Calculated properties

Formula & System & Theory & Remark & C_Q(¹⁷O) [MHz] & Asymmetry parameter η of the electric field gradient tensor \\
\hline
amorphous oxide of Ga and Zn in the atomic ratio 1:1 & O atom (bonded to 1 Ga and 2 Zn; to 1 Ga and 3 Zn without the defect; 3.63 Å from the defect) at interstitial H (charge -1; as a hydroxyl; nearest metals Zn at 2.5 Å, Ga at 2.5 Å, Zn at 2.5 Å, Ga at 2.6 Å and Ga at 3.0 Å) & DFT (r2SCAN) & such values missed their lab check; a learned potential made the glass; metals trap two of the electrons; includes a lasting rearrangement of the glass; the sign means little, as η is near 1 & -3.21 & 0.98 \\